PBEsol predicts that Ge3Si3N8 (P-6) (-3% biaxial strain in the (0001) plane) has a hole effective mass m_h* harmonically averaged over directions of 1.305 mₑ and a direction-averaged in-plane stress σ_ip (positive for tension) of -14.32 GPa. PBE gives barium aluminum silicide (BaAl₄Si₃) (P4/mmm) an E_form of -0.1 eV per atom.